* double perovskite La2MgHfO6: r²SCAN frequency of the strongest IR mode 235 cm⁻¹, IR intensity of the most intense mode 986 km/mol, sum of infrared (IR) band intensities 9253 km/mol, highest infrared-active longitudinal optical mode frequency 639 cm⁻¹
* CaIrO3-type Al2O3: r²SCAN frequency of the strongest IR mode 518 cm⁻¹, IR intensity of the most intense mode 1334 km/mol, sum of infrared (IR) band intensities 4446 km/mol, highest infrared-active longitudinal optical mode frequency 918 cm⁻¹
* AgAuCr2Se4 (space group P-6m2, no. 187): r²SCAN and PBEsol+U frequency of the strongest IR mode 275 cm⁻¹, IR intensity of the most intense mode 611 km/mol, sum of infrared (IR) band intensities 701 km/mol, highest infrared-active longitudinal optical mode frequency 309 cm⁻¹
* CsSb2F7 (space group C2/c): r²SCAN frequency of the strongest IR mode 516 cm⁻¹, IR intensity of the most intense mode 415 km/mol, sum of infrared (IR) band intensities 2728 km/mol, highest infrared-active longitudinal optical mode frequency 570 cm⁻¹
* Sc2(CN2)3 (space group C2/m, no. 12): r²SCAN frequency of the strongest IR mode 2102 cm⁻¹, IR intensity of the most intense mode 12095 km/mol, sum of infrared (IR) band intensities 19824 km/mol, highest infrared-active longitudinal optical mode frequency 2265 cm⁻¹
* KPb (space group I4_1/acd, no. 142): r²SCAN frequency of the strongest IR mode 72 cm⁻¹, IR intensity of the most intense mode 51.5 km/mol, sum of infrared (IR) band intensities 146 km/mol, highest infrared-active longitudinal optical mode frequency 116 cm⁻¹
* EuAl2Cl8 (space group P2/c, no. 13): r²SCAN+rVV10 and HSE06 frequency of the strongest IR mode 483 cm⁻¹, IR intensity of the most intense mode 550 km/mol, sum of infrared (IR) band intensities 2161 km/mol, highest infrared-active longitudinal optical mode frequency 544 cm⁻¹
* antimonselite (Sb2Se3): r²SCAN+rVV10 and r²SCAN frequency of the strongest IR mode 82 cm⁻¹, IR intensity of the most intense mode 945 km/mol, sum of infrared (IR) band intensities 2586 km/mol, highest infrared-active longitudinal optical mode frequency 231 cm⁻¹
* PbNiF6 (space group R-3, no. 148): r²SCAN+U and HSE06 frequency of the strongest IR mode 497 cm⁻¹, IR intensity of the most intense mode 646 km/mol, sum of infrared (IR) band intensities 1706 km/mol, highest infrared-active longitudinal optical mode frequency 570 cm⁻¹
* FeSb2F8 (space group P-1, no. 2): r²SCAN+U+rVV10 and HSE06 frequency of the strongest IR mode 348 cm⁻¹, IR intensity of the most intense mode 827 km/mol, sum of infrared (IR) band intensities 3951 km/mol, highest infrared-active longitudinal optical mode frequency 602 cm⁻¹
* Bi2ZnF12 (space group P-1, no. 2): r²SCAN+rVV10 and r²SCAN frequency of the strongest IR mode 517 cm⁻¹, IR intensity of the most intense mode 400 km/mol, sum of infrared (IR) band intensities 2591 km/mol, highest infrared-active longitudinal optical mode frequency 616 cm⁻¹
* K3CrO4 (space group Fmm2, no. 42): r²SCAN+U and HSE06 frequency of the strongest IR mode 773 cm⁻¹, IR intensity of the most intense mode 977 km/mol, sum of infrared (IR) band intensities 3563 km/mol, highest infrared-active longitudinal optical mode frequency 866 cm⁻¹